Computed values

CsKNbSeS2 (space group No. 2) by r²SCAN+rVV10 -> volume 33.0 A^3/atom